Computed values

hybrid DFT (HSE06) gives a (010) slab of strontium metavanadate (C2/m) (7.3 Å thick film) (remark: doubtful: it includes the strain energy of another functional's geometry) an E_surf of 0.48 J/m^2.

PET-MAD-S 1.6 (machine-learned potential) gives a (11-20) slab of ordered MgSe0.25Te0.75 (R3m) (8.9 Å thick film) an E_surf of 0.38 J/m^2.

DFT (r2SCAN) gives a (010) slab of IrPTe (Pmn2_1) (14.7 Å thick film) an E_surf of 1.31 J/m^2.

DFT (r2SCAN) gives the (100) surface of Hg5SeTe4 (I-4) (20.3 Å film) an E_surf of 0.22 J/m^2.

vdW-DF-cx gives a (010) slab of Zr3Hf2ScN6 (C2/m) (14.4 Å thick film) (remark: doubtful: it includes the strain energy of another functional's geometry) an E_surf of 3.40 J/m^2.

DFT-PBEsol predicts that a (11-20) slab of HgCd2S3 (P3m1) (6.2 Å thick film) has an E_surf of 0.39 J/m^2.

DFT-PBEsol gives a (010) slab of Al4Ni2HfY (Amm2) (6.1 Å thick film) an E_surf of 1.96 J/m^2.

hybrid DFT (HSE06) gives the (110) surface of Al2CS (I-42d) (7.1 Å film) an E_surf of 1.57 J/m^2.

DFT-PBEsol predicts that a (110) slab of InZnAuSc (F-43m) (9.4 Å thick film) has an E_surf of 1.04 J/m^2.

DFT-PBEsol predicts that the (11-20) surface of TiNb2N3 (P-6m2) (5.8 Å film) has an E_surf of 2.99 J/m^2.

PET-OMAD-S (machine-learned potential) gives a (100) slab of In2Au3Pt (C2/m) (19.0 Å thick film) an E_surf of 1.06 J/m^2.

PET-OMAD-S (machine-learned potential) predicts that the (11-20) surface of TiCu2Al4 (R3m) (4.2 Å film) has an E_surf of 1.45 J/m^2.

PBEsol+SOC gives a (110) slab of ZnPdRhFe (F-43m) (4.2 Å thick film) (remark: doubtful: it includes the strain energy of another functional's geometry) an E_surf of 1.85 J/m^2.

hybrid DFT (HSE06) gives a (11-20) slab of Al3GaAs3Sb (P3m1) (4.1 Å thick film) an E_surf of 0.52 J/m^2.

HISS predicts that a (100) slab of Zn2Ni6Pt (C2/m) (7.6 Å thick film) (remark: doubtful: it includes the strain energy of another functional's geometry) has an E_surf of 1.03 J/m^2.

MACE-MPA-0 (machine-learned potential) gives a (10-10) slab of InCuSc (P-62m) (19.0 Å thick film) an E_surf of 1.24 J/m^2.

DFT (r2SCAN) gives a (110) slab of pyrite-type SiN2 (9.4 Å thick film) an E_surf of 4.70 J/m^2.

PBEsol+D3 gives a (110) slab of AgCs5Br4 (I4/mmm) (14.5 Å thick film) (remark: doubtful: it includes the strain energy of another functional's geometry) an E_surf of 0.20 J/m^2.

hybrid DFT (HSE06) predicts that a (010) slab of Ga3Co7 (C2/m) (8.1 Å thick film) (remark: doubtful: it includes the strain energy of another functional's geometry) has an E_surf of 1.47 J/m^2.

DFT (r2SCAN) gives a (110) slab of Zn3PtCa (Cmcm) (10.3 Å thick film) an E_surf of 1.02 J/m^2.

HSE12s gives a (010) slab of SnCuPt4 (C2/m) (9.4 Å thick film) (remark: doubtful: it includes the strain energy of another functional's geometry) an E_surf of 1.82 J/m^2.

rMS-RPBEl predicts that the (110) surface of MoPt (Pmma) (4.6 Å film) (remark: doubtful: it includes the strain energy of another functional's geometry) has an E_surf of 2.75 J/m^2.

DFT-PBEsol gives a (010) slab of monoclinic Pt3Si (7.8 Å thick film) an E_surf of 2.03 J/m^2.

MACE-MPA-0 (machine-learned potential) predicts that a (001) slab of Ni4CaGe6 (I-42m) (13.1 Å thick film) has an E_surf of 0.82 J/m^2.